Calculated properties

Ga2Al [P4/mmm], (001) surface, 12.2 Å film
functional: DFT (LDA)
surface energy: 0.65 J/m2

TiTaW2(110) surface [#216], 6.7 Å thick film
functional: MACE-MPA-0 (machine-learned potential)
surface energy: 2.52 J/m2

KBiS2(10-10) surface [#164], 7.0 Å thick film
functional: PET-OMAD-S (machine-learned potential)
surface energy: 0.30 J/m2

Y3Rh2Sn [P4/mmm], (101) surface, 9.7 Å film
functional: DFT-r2SCAN
surface energy: 1.39 J/m2

Y2Sc2CSn2(001) surface [#139], 15.5 Å thick film
functional: DFT-r2SCAN
surface energy: 0.63 J/m2

CaAgAsO4(100) surface [#82], 5.6 Å thick film
functional: DFT-r2SCAN
remark: doubtful: it includes the strain energy of another functional's geometry
surface energy: 0.40 J/m2

GaSb(001) surface [#136], 4.3 Å thick film
functional: vdW-DF-cx
remark: doubtful: it includes the strain energy of another functional's geometry
surface energy: 0.50 J/m2

YCuOSe(100) surface [#129], 5.8 Å thick film
functional: DFT-r2SCAN
surface energy: 1.02 J/m2

Cd2ZnS3(10-10) surface [#186], 6.9 Å thick film
functional: DFT-r2SCAN
surface energy: 0.38 J/m2

CaTi2N3(010) surface [#71], 10.3 Å thick film
functional: DFT (LDA)
remark: doubtful: it includes the strain energy of another functional's geometry
surface energy: 1.55 J/m2

LaNiSnSi(001) surface [#63], 4.3 Å thick film
functional: SOGGA
remark: doubtful: it includes the strain energy of another functional's geometry
surface energy: 1.40 J/m2

CaCuBi [Pnma], (010) surface, 4.6 Å film
functional: PBEsol+D3(BJ)
remark: doubtful: it includes the strain energy of another functional's geometry
surface energy: 1.27 J/m2

FeZn(110) surface [#123], 8.9 Å thick film
functional: r²SCAN+rVV10
remark: doubtful: it includes the strain energy of another functional's geometry
surface energy: 2.11 J/m2

Ru2NiAl3(110) surface [#123], 8.4 Å thick film
functional: r²SCAN+rVV10
surface energy: 2.51 J/m2

SrGa5(11-20) surface [#191], 9.1 Å thick film
functional: DFT-HSE06
remark: doubtful: it includes the strain energy of another functional's geometry
surface energy: 0.64 J/m2

HfNbWC3(11-20) surface [#156], 9.5 Å thick film
functional: vdW-DF2
remark: doubtful: it includes the strain energy of another functional's geometry
surface energy: 2.44 J/m2

Y3IrNi2Al3(10-10) surface [#189], 6.0 Å thick film
functional: DFT-PBEsol
surface energy: 1.58 J/m2

KNaSmNbO5(100) surface [#129], 8.5 Å thick film
functional: MACE-MPA-0 (machine-learned potential)
surface energy: 0.75 J/m2

Sr2MgBi2(110) surface [#36], 14.1 Å thick film
functional: DFT-PBEsol
surface energy: 0.76 J/m2

Hf3Si(111) surface [#221], 4.9 Å thick film
functional: GAM
remark: doubtful: it includes the strain energy of another functional's geometry
surface energy: 2.12 J/m2

Hf2Cu2Ga(100) surface [#127], 13.0 Å thick film
functional: HISS
remark: doubtful: it includes the strain energy of another functional's geometry
surface energy: 2.01 J/m2

TaNb3Ru4 [P4/mmm], (110) surface, 8.6 Å film
functional: DFT-PBEsol
surface energy: 2.57 J/m2

KGaPo2(101) surface [#140], 11.0 Å thick film
functional: r²SCAN+D3(BJ)-ATM
surface energy: 0.36 J/m2

TaW2Mo2(0001) surface [#166], 13.7 Å thick film
functional: DFT (LDA)
remark: doubtful: it includes the strain energy of another functional's geometry
surface energy: 3.46 J/m2